Calculated properties

compound & symmetry & method & W–neighbour distance averaged over the 12 closest atoms [Å] \\
\hline
TiWTa4Al18 & Cmmm & DFT (PBEsol) & 2.798 \\